Calculated properties

PbS [P63mc]
functional: r2SCAN+rVV10
hole mass (in the ab plane): 0.62 m_e
hole mass (along c): 0.21 m_e
observed: PbS (halite, Fm-3m): hole mass = 0.1 m_e (density-of-states)

C16H12N6Pd [P21/c]
functional: r2SCAN+rVV10
hole mass (along b): 8.8 m_e
hole mass (along c): 26 m_e

C14H16N6NiO4S2 [P-1]
functional: r2SCAN+rVV10
hole mass (at 4° from a): 12 m_e

monoclinic (C$_{2}$H$_{5}$N$_{4}$)(NO$_{3}$) [Cc]
functional: r2SCAN+rVV10
hole mass (at 8° from a): 7.5 m_e
hole mass (along b): 28 m_e
hole mass (at 8° from the normal to the ab plane): 40 m_e